First-principles data

r2SCAN+rVV10//rev-vdW-DF2 run on reaction iPr-amd* → CH3CH(CH3)NC(CH3)NC(CH3)CH3* + H* on Co/Si-terminated CoSi(100), iPr-amd: N,N'-diisopropylacetamidinate (remark: the same calculation in rev-vdW-DF2 missed its lab check; the slab's lower magnetic state isn't used) finished: activation barrier from the adsorbed reactant = 0.89 eV
r2SCAN+rVV10//rev-vdW-DF2 run on surface reaction Ti(NH2)Cl2_ads → Ti(NH2)Cl_ads + Cl_ads on TiN(100), N/Ti termination (remark: the same calculation in rev-vdW-DF2 missed its lab check) finished: activation barrier from the adsorbed reactant = 0.78 eV
rev-vdW-DF2 run on the reaction SiH2Br2* → SiHBr2* + H* on Si-terminated C49-TiSi2(021) (axes a < c < b) (remark: this method missed its lab check; DFT didn't follow the whole path) finished: activation barrier from the adsorbed reactant = 0.15 eV, energy of the transition state relative to the gas-phase reactant = -0.25 eV
r2SCAN+rVV10//rev-vdW-DF2 run on the reaction CH2C(CH)OH* → CH2C(CH)O* + H* on Ru(10-15) (remark: the same calculation in rev-vdW-DF2 missed its lab check) finished: activation barrier from the adsorbed reactant = 0.44 eV
optB88-vdW//rev-vdW-DF2 run on surface reaction AlClI2_ads → AlI2_ads + Cl_ads on NiAl(110), Al/Ni termination (remark: the same calculation in rev-vdW-DF2 missed its lab check; a pose with a barely broken bond is lower) finished: activation barrier from the adsorbed reactant = 0.40 eV
RPBE//rev-vdW-DF2 run on decomposition of SiHCl2* into SiCl2* and H* over the Mo/Si-terminated (110) facet of MoSi2 in its tetragonal phase finished: activation barrier from the adsorbed reactant = 0.10 eV
RPBE//rev-vdW-DF2 run on Mo(PF3)5(ads) → Mo(PF3)4(ads) + PF3(ads) on Mo3Si(110) with Si termination (remark: a ligand is bound by another atom than usual; the top lies below the separated reactants or products) finished: activation barrier from the adsorbed reactant = -0.01 eV
RPBE//rev-vdW-DF2 run on reaction MoCp(CO)2(NO)* → MoCp(CO)(NO)* + CO* on Mo(321) precovered with 1.8 (Cp) per nm², 1.67 nm² of surface per periodic cell (remark: an adsorbed state may be short-lived) finished: activation barrier from the adsorbed reactant = 0.43 eV